Computed values

DFT-r2SCAN run on (100)-oriented tetragonal Co2 Se1 Sn1 Ti2 surface (space group P-4m2, no. 115), ISPIN = 1 (remark: may be polar) finished: surface energy = 1.9 J/m²